Simulation summary

Formula	Symmetry	Functional	Result
LaY<sub>3</sub>Mg<sub>2</sub>	P4/mmm, No. 123	DFT-r2SCAN	volume 30.4 Å³ per atom
RbWOBr<sub>4</sub>	C2/m, No. 12	r2SCAN+U+rVV10	mean Bader charge (Rb) 0.83 e; mean Bader charge (W) 2.37 e; mean Bader charge (O) -1.13 e; mean Bader charge (Br) -0.52 e
CuRh<sub>5</sub>Se<sub>8</sub>	F-43m, No. 216	DFT-r2SCAN	states at the Fermi level 0.46 per eV per atom
kalicinite (potassium bicarbonate)	-	r2SCAN+rVV10	hole density of states mass 7.6 m_e; effective density of valence states at 300 K 5.2e+20 per cm³; distance to the next valence band 0.00 eV
Pd5Au4Al4	I4/m	DFT-r2SCAN	formation energy -0.58 eV per atom
LiEuGdTe3	C2/m	r2SCAN+rVV10	magnetic moment 0.00 μB per atom
NaTl<sub>3</sub>Be<sub>2</sub>F<sub>8</sub>	P-3m1, No. 164	DFT-r2SCAN	field gradient Vzz (Na) -0.186 ×10²¹ V/m²; field gradient's asymmetry (Na) 0.00; quadrupole coupling size (Na) 0.468 MHz; highest NQR line (Na) 0.234 MHz; field gradient Vzz (Be) -0.144 ×10²¹ V/m²; field gradient's asymmetry (Be) 0.00
TaFeIr2	P4/mmm	DFT-r2SCAN	magnetic moment 0.00 μB per atom
Pd<sub>8</sub>SnAs<sub>2</sub>	P-1, No. 2	DFT-r2SCAN	electrons per atom (filled shells, As 4s) 1.6; band centre from the Fermi level (filled shells, As 4s) -11.97 eV; electrons per atom (filled shells, As 4p) 3.4; band centre from the Fermi level (filled shells, As 4p) -4.79 eV
Ba<sub>6</sub>Pt<sub>2</sub>CuBr<sub>3</sub>	C2/m, No. 12	r2SCAN+rVV10	electrons per atom (filled shells, Ba 5p) 6.0; band centre from the Fermi level (filled shells, Ba 5p) -14.30 eV; electrons per atom (filled shells, Pt 5d) 9.5; band centre from the Fermi level (filled shells, Pt 5d) -3.05 eV; electrons per atom (filled shells, Cu 3d) 9.9; band centre from the Fermi level (filled shells, Cu 3d) -2.99 eV
CaLa<sub>2</sub>NpN<sub>4</sub>	Fmm2, No. 42	DFT-r2SCAN	electron density of states mass 0.72 m_e; effective density of conduction states at 300 K 1.5e+19 per cm³; distance to the next conduction band of its spin 0.68 eV; distance to the conduction bottom of the other spin 0.22 eV; hole mass 2.6 m_e; hole density of states mass 4.1 m_e
Sc<sub>3</sub>Te<sub>4</sub>	C2/m, No. 12	r2SCAN+rVV10	elastic constant (C44) 33.1 GPa; elastic constant (C55) 33.1 GPa; elastic constant (C66) 31.0 GPa; elastic constant (C15) -5.6 GPa; elastic constant (C25) 5.3 GPa; elastic constant (C35) 10.0 GPa